Computed values

Pr2Ni7 intermetallic (R-3m, No. 166), (0001) surface / r2SCAN / surface energy: 1.23 J/m²
Hg4In5Te (R-3m), (10-17) surface / r2SCAN+rVV10 / surface energy: 0.50 J/m²